DFT results

Formula	Case	Method	Remark	Result
solid Ti(C9H27Si4)(NMe2)3 (C9H27Si4 has SMILES C[Si](C)(C)[Si-]([Si](C)(C)C)[Si](C)(C)C)	molecular crystal, space group R3c, 2 formula units per primitive cell, hypothetical packing copied from the Hf analogue	rev-vdW-DF2	this method missed its lab check on differences between like compounds; melting and decomposition are ignored; this method overstates metal-organics' vapor pressures, on average over tenfold; this functional's sublimation energies depend on the pseudopotentials	log10 of the vapor pressure in Pa (25 °C) -6.1; log10 of the vapor pressure in Pa (150 °C) 0.8; log10 of the vapor pressure in Pa (200 °C) 2.5; log10 of the vapor pressure in Pa (250 °C) 3.9; sublimation temperature at a vapor pressure of 1 Torr 461 K
solid Zr(C7H7)(C5H4Me) (C7H7 has SMILES C1=CC=C[CH-]C=C1)	P21/c phase, molecular solid, 4 formula units in each primitive cell	PBE0-D4//rev-vdW-DF2	the same calculation in rev-vdW-DF2 missed its lab check on differences between like compounds; melting and decomposition are ignored; this method overstates metal-organics' vapor pressures, on average over tenfold; a very soft mode may overstate the entropy and pressure	log10 of the vapor pressure in Pa (50 °C) 2.1; log10 of the vapor pressure in Pa (100 °C) 3.9; log10 of the vapor pressure in Pa (150 °C) 5.3
solid Ir(C5Me5)(cod)	molecular solid in P21/c, primitive cell of 4 formula units, assumed to pack like the corresponding cobalt compound	PBE0-D4//rev-vdW-DF2	the same calculation in rev-vdW-DF2 missed its lab check on differences between like compounds; melting and decomposition are ignored; this method overstates metal-organics' vapor pressures, on average over tenfold	log10 of the vapor pressure in Pa (25 °C) 0.2; log10 of the vapor pressure in Pa (75 °C) 2.5; log10 of the vapor pressure in Pa (125 °C) 4.2; log10 of the vapor pressure in Pa (175 °C) 5.6; sublimation temperature at a vapor pressure of 1 Torr 339 K
solid Pd(C8H11O2)2 (C8H11O2 has SMILES CC(=O)C1=C([O-])CCCC1)	molecular crystal, orthorhombic, Pbca, Z = 4	rev-vdW-DF2	this method missed its lab check on differences between like compounds; melting and decomposition are ignored; this method overstates metal-organics' vapor pressures, on average over tenfold; this functional's sublimation energies depend on the pseudopotentials	log10 of the vapor pressure in Pa (25 °C) -10.7; log10 of the vapor pressure in Pa (225 °C) 0.7; log10 of the vapor pressure in Pa (275 °C) 2.2; log10 of the vapor pressure in Pa (325 °C) 3.5; sublimation temperature at a vapor pressure of 1 Torr 546 K
solid Pb(C9H10NS2)2 (C9H10NS2 has SMILES CN(Cc1ccccc1)C(=S)[S-])	P2/c phase, molecular solid, 2 formula units in each primitive cell	rev-vdW-DF2	this method missed its lab check on differences between like compounds; melting and decomposition are ignored; this method overstates metal-organics' vapor pressures, on average over tenfold; this functional's sublimation energies depend on the pseudopotentials	log10 of the vapor pressure in Pa (25 °C) -15.8; log10 of the vapor pressure in Pa (275 °C) 0.2; log10 of the vapor pressure in Pa (325 °C) 1.8; log10 of the vapor pressure in Pa (375 °C) 3.1; sublimation temperature at a vapor pressure of 1 Torr 609 K
solid Cr(C16H22Si2) (C16H22Si2 has SMILES C[Si](C)(c1ccccc1)[Si](C)(C)c1ccccc1)	orthorhombic molecular crystal, Pnma (No. 62), Z = 4	r²SCAN-D4//rev-vdW-DF2	the same calculation in rev-vdW-DF2 missed its lab check on differences between like compounds; melting and decomposition are ignored; this method overstates metal-organics' vapor pressures, on average over tenfold; a very soft mode may overstate the entropy and pressure	log10 of the vapor pressure in Pa (25 °C) -1.9; log10 of the vapor pressure in Pa (100 °C) 1.8; log10 of the vapor pressure in Pa (150 °C) 3.6; log10 of the vapor pressure in Pa (200 °C) 5.0; sublimation temperature at a vapor pressure of 1 Torr 380 K
solid Os(C5Me5)H5	crystalline molecular solid of P21212 symmetry, 4 formula units per primitive unit cell	r²SCAN+rVV10//rev-vdW-DF2	the same calculation in rev-vdW-DF2 missed its lab check on differences between like compounds; melting and decomposition are ignored; a very soft mode may overstate the entropy and pressure	log10 of the vapor pressure in Pa (25 °C) -0.8; log10 of the vapor pressure in Pa (50 °C) 0.5; log10 of the vapor pressure in Pa (100 °C) 2.4; log10 of the vapor pressure in Pa (150 °C) 3.9; sublimation temperature at a vapor pressure of 1 Torr 365 K
solid Mg(C8H20N2)(hfac)2 (C8H20N2 has SMILES CCN(CC)CCN(C)C)	P21/c molecular crystal, primitive cell of 4 formula units, disorder represented by an ordered model	r²SCAN-D4//rev-vdW-DF2	the same calculation in rev-vdW-DF2 missed its lab check on differences between like compounds; melting and decomposition are ignored; this method overstates metal-organics' vapor pressures, on average over tenfold	log10 of the vapor pressure in Pa (25 °C) -0.5; log10 of the vapor pressure in Pa (50 °C) 1.0; log10 of the vapor pressure in Pa (100 °C) 3.3; log10 of the vapor pressure in Pa (150 °C) 5.1; sublimation temperature at a vapor pressure of 1 Torr 346 K
solid Re(Me)4O	molecular crystal, space group C2/c, 2 formula units per primitive cell	r²SCAN-D4//rev-vdW-DF2	the same calculation in rev-vdW-DF2 missed its lab check on differences between like compounds; melting and decomposition are ignored; this method overstates metal-organics' vapor pressures, on average over tenfold	log10 of the vapor pressure in Pa (-50 °C) -1.2; log10 of the vapor pressure in Pa (0 °C) 1.7; log10 of the vapor pressure in Pa (25 °C) 2.8; log10 of the vapor pressure in Pa (50 °C) 3.7; sublimation temperature at a vapor pressure of 1 Torr 282 K
crystalline Os3(CO)9Se2	P-1 phase, molecular solid, 2 formula units in each primitive cell	PBE0-D4//rev-vdW-DF2	the same calculation in rev-vdW-DF2 missed its lab check on differences between like compounds; melting and decomposition are ignored; this method overstates metal-organics' vapor pressures, on average over tenfold	log10 of the vapor pressure in Pa (25 °C) -4.6; log10 of the vapor pressure in Pa (50 °C) -2.8; log10 of the vapor pressure in Pa (100 °C) 0.0; log10 of the vapor pressure in Pa (150 °C) 2.2; sublimation temperature at a vapor pressure of 1 Torr 422 K
solid Cr(C12H18)(CO)3 (C12H18 has SMILES Cc1c(C)c(C)c(C)c(C)c1C)	molecular crystal, space group Pbca, 8 formula units per primitive cell	r²SCAN+rVV10//rev-vdW-DF2	the same calculation in rev-vdW-DF2 missed its lab check on differences between like compounds; melting and decomposition are ignored	log10 of the vapor pressure in Pa (25 °C) -6.0; log10 of the vapor pressure in Pa (125 °C) -0.4; log10 of the vapor pressure in Pa (175 °C) 1.4; log10 of the vapor pressure in Pa (225 °C) 2.9; sublimation temperature at a vapor pressure of 1 Torr 470 K
solid In2(OtBu)6	molecular crystal, space group P-1, 1 formula unit per primitive cell, an ordered model of a disordered crystal	rev-vdW-DF2	this method missed its lab check on differences between like compounds; melting and decomposition are ignored; this method overstates metal-organics' vapor pressures, on average over tenfold; a very soft mode may overstate the entropy and pressure; this functional's sublimation energies depend on the pseudopotentials	log10 of the vapor pressure in Pa (125 °C) 0.3
solid Y(thd)3(bipy)	molecular solid in P-1, primitive cell of 2 formula units, assumed to pack like the corresponding dysprosium compound	PBE0-D4//rev-vdW-DF2	the same calculation in rev-vdW-DF2 missed its lab check on differences between like compounds; melting and decomposition are ignored; this method overstates metal-organics' vapor pressures, on average over tenfold	log10 of the vapor pressure in Pa (25 °C) -6.8; log10 of the vapor pressure in Pa (175 °C) 3.1; log10 of the vapor pressure in Pa (225 °C) 5.1; log10 of the vapor pressure in Pa (275 °C) 6.6; sublimation temperature at a vapor pressure of 1 Torr 427 K
solid Ag2(C10H19N2)2 (C10H19N2 has SMILES CC(C)(C)N=C1CCC(C)(C)[N-]1)	P21/c phase, molecular solid, 2 formula units in each primitive cell	PBE0-D4//rev-vdW-DF2	the same calculation in rev-vdW-DF2 missed its lab check on differences between like compounds; melting and decomposition are ignored; this method overstates metal-organics' vapor pressures, on average over tenfold; a very soft mode may overstate the entropy and pressure	log10 of the vapor pressure in Pa (25 °C) -6.5; log10 of the vapor pressure in Pa (200 °C) 2.4; log10 of the vapor pressure in Pa (250 °C) 3.9; log10 of the vapor pressure in Pa (300 °C) 5.0; sublimation temperature at a vapor pressure of 1 Torr 463 K
solid Au(C9H18N2)(hmds) (C9H18N2 has SMILES CC(C)N1[C-]=[N+](C(C)C)CC1)	C2/c phase, molecular solid, 2 formula units in each primitive cell	r²SCAN-D4//rev-vdW-DF2	the same calculation in rev-vdW-DF2 missed its lab check on differences between like compounds; melting and decomposition are ignored; this method overstates metal-organics' vapor pressures, on average over tenfold	log10 of the vapor pressure in Pa (25 °C) -3.7; log10 of the vapor pressure in Pa (125 °C) 2.1; log10 of the vapor pressure in Pa (175 °C) 3.9; log10 of the vapor pressure in Pa (225 °C) 5.4; sublimation temperature at a vapor pressure of 1 Torr 400 K
solid Ni(tBu-dad)2	molecular crystal, space group P21/c	rev-vdW-DF2	this method missed its lab check on differences between like compounds; melting and decomposition are ignored; this method overstates metal-organics' vapor pressures, on average over tenfold; this functional's sublimation energies depend on the pseudopotentials	log10 of the vapor pressure in Pa (25 °C) -5.1; log10 of the vapor pressure in Pa (125 °C) 0.4; log10 of the vapor pressure in Pa (175 °C) 2.2; log10 of the vapor pressure in Pa (225 °C) 3.6; sublimation temperature at a vapor pressure of 1 Torr 447 K
solid Zr(C8H13O3)4 (C8H13O3 has SMILES CC([O-])=CC(=O)OC(C)(C)C)	I41/a phase, molecular solid, 2 formula units in each primitive cell	r²SCAN-D4//rev-vdW-DF2	the same calculation in rev-vdW-DF2 missed its lab check on differences between like compounds; melting and decomposition are ignored; this method overstates metal-organics' vapor pressures, on average over tenfold; a very soft mode may overstate the entropy and pressure	log10 of the vapor pressure in Pa (200 °C) 2.7
solid Os(C9H5F3N3)2(CO)2 (C9H5F3N3 has SMILES FC(F)(F)c1cc(-c2ccccn2)[n-]n1)	molecular crystal, space group P2/c, 4 formula units per primitive cell, an ordered model of a disordered crystal	PBE0-D4//rev-vdW-DF2	the same calculation in rev-vdW-DF2 missed its lab check on differences between like compounds; melting and decomposition are ignored; this method overstates metal-organics' vapor pressures, on average over tenfold; a very soft mode may overstate the entropy and pressure	log10 of the vapor pressure in Pa (25 °C) -8.7; log10 of the vapor pressure in Pa (175 °C) 0.2; log10 of the vapor pressure in Pa (225 °C) 2.0; log10 of the vapor pressure in Pa (275 °C) 3.4; sublimation temperature at a vapor pressure of 1 Torr 502 K
crystalline HgI2	sheet structure in P42/nmc, primitive cell of 8 formula units	rev-vdW-DF2	this method missed its lab check on differences between like compounds; melting and decomposition are ignored; this functional's sublimation energies depend on the pseudopotentials	log10 of the vapor pressure in Pa (25 °C) -2.0; log10 of the vapor pressure in Pa (100 °C) 1.0; log10 of the vapor pressure in Pa (150 °C) 2.4; log10 of the vapor pressure in Pa (200 °C) 3.5; sublimation temperature at a vapor pressure of 1 Torr 413 K
solid Ho(O2CtBu)3	chain structure, space group P63/m, an ordered model of a disordered crystal	rev-vdW-DF2	this method missed its lab check on differences between like compounds; melting and decomposition are ignored; this method overstates metal-organics' vapor pressures, on average over tenfold; the volume may be wrong, to judge by measurements; a very soft mode may overstate the entropy and pressure; this functional's sublimation energies depend on the pseudopotentials	log10 of the vapor pressure in Pa (25 °C) -23.1; log10 of the vapor pressure in Pa (375 °C) 0.5; log10 of the vapor pressure in Pa (425 °C) 1.9; log10 of the vapor pressure in Pa (475 °C) 3.2; sublimation temperature at a vapor pressure of 1 Torr 705 K